Calculated properties

Q: What does hybrid DFT (HSE06) give for a (110) slab of tetragonal Ca₂AuGa [P4/mmm] (7.6-Å-thick slab)?
A: The calculated band gap is 0.00 eV.

Task: estimate the r2SCAN+rVV10 result for a chromium atom occupying a titanium lattice site in A15 Ti₃Au (substitution level 1/24) (remark: doubtful: the cells may be in different spin or electronic states, so their differences needn't come from the stated change).
Answer: density of states within about 0.4 eV of the Fermi level 0.838 states/eV per atom and net spin moment of the cell 0.622 μB

Task: estimate the DFT (r2SCAN) result for a cobalt atom occupying a zinc lattice site in ilmenite zinc tin trioxide (with 7.14% cobalt).
Answer: calculated gap between filled and empty levels 0.621 eV

Q: What does vdW-DF-cx give for the (110) surface of Ga2GeSe [I-42d] (6.1 Å film)?
A: The electron affinity is 4.52 eV.

Q: What does DFT (LDA) give for a (100)-oriented slab of CaBi₂F₈ (slab thickness of about 8 Å, indexed in the ordered cell, F atoms nearest the surface replaced with H)?
A: The electron affinity is 3.03 eV.

Task: estimate the DFT (PBEsol) result for a (110) slab of monoclinic Ni₂Ge₃O₈ [C2/m] (9.8-Å-thick slab).
Answer: ionization energy 6.04 eV

Q: What does DFT (r2SCAN) give for a cobalt atom occupying a scandium lattice site (site 2 of 2) in orthorhombic discandium trisulfide (Sc₂S₃) [Fddd] (substitution level 1/16)?
A: The substitution energy is 5.95 eV.

Task: estimate the DFT (r2SCAN) result for a (100) slab of stannite Cu₂CdSiTe₄ [I4̄2m] (9.1-Å-thick slab) (remark: doubtful: the cells may differ in a second way, such as a distortion that only some of them made, so their differences needn't come from the stated change).
Answer: electron affinity 4.58 eV